zinc sulfate (ZnSO<sub>4</sub>) (space group Cmcm) by r2SCAN+rVV10 => lowest optical phonon frequency 92 cm^-1, max. Gamma-point phonon frequency (incl. LO/TO splitting) 1267 cm^-1, total bandwidth of hyperbolic dispersion 564 cm^-1
TaNCl<sub>2</sub> (space group Imm2) by r2SCAN+rVV10 => lowest optical phonon frequency 65 cm^-1, max. Gamma-point phonon frequency (incl. LO/TO splitting) 930 cm^-1
scandium chloride (ScCl<sub>3</sub>) (space group R-3) by r2SCAN+rVV10 => lowest optical phonon frequency 86 cm^-1, max. Gamma-point phonon frequency (incl. LO/TO splitting) 397 cm^-1
Ba<sub>2</sub>ReO<sub>5</sub>(CN) (space group P4mm) by r2SCAN+rVV10 => lowest optical phonon frequency -155 cm^-1, max. Gamma-point phonon frequency (incl. LO/TO splitting) 2075 cm^-1
barium bromoiodide (BaIBr) (space group Pnma) by r2SCAN+rVV10 => lowest optical phonon frequency 48 cm^-1, highest phonon frequency 154 cm^-1
cubic spinel CuIn<sub>5</sub>S<sub>8</sub> by r2SCAN+rVV10 => lowest optical phonon frequency 51 cm^-1, max. Gamma-point phonon frequency (incl. LO/TO splitting) 369 cm^-1
ZrCl3 (space group C2/m) by r2SCAN+rVV10 => lowest optical phonon frequency 78 cm^-1, max. Gamma-point phonon frequency (incl. LO/TO splitting) 366 cm^-1
TaC<sub>2</sub>O<sub>4</sub> (space group Fmmm) by r2SCAN+rVV10 => lowest optical phonon frequency -137 cm^-1, max. Gamma-point phonon frequency (incl. LO/TO splitting) 1847 cm^-1
LiBe<sub>2</sub>F<sub>5</sub> (space group C2/c) by r2SCAN+rVV10 => lowest optical phonon frequency 34 cm^-1, max. Gamma-point phonon frequency (incl. LO/TO splitting) 1031 cm^-1, total bandwidth of hyperbolic dispersion 441 cm^-1, wavenumber of the lowest infrared-active vibration 321 cm^-1
sodium hydroxide (NaOH) (space group P2<sub>1</sub>/c) by r2SCAN+rVV10 => lowest optical phonon frequency 92 cm^-1, max. Gamma-point phonon frequency (incl. LO/TO splitting) 3656 cm^-1, in-phase vibration frequency of Na and its periodic replicas 213 cm^-1
Rb<sub>2</sub>HgSe<sub>2</sub> (space group Pbam) by r2SCAN+rVV10 => lowest optical phonon frequency 30 cm^-1, max. Gamma-point phonon frequency (incl. LO/TO splitting) 270 cm^-1, total bandwidth of hyperbolic dispersion 55 cm^-1
Cs<sub>2</sub>LiTlF<sub>6</sub> (space group C2/m) by r²SCAN => lowest optical phonon frequency 38 cm^-1, wavenumber of the lowest infrared-active vibration 66 cm^-1, width of the negative-permittivity region between 30 and 330 cm⁻¹ 30 cm^-1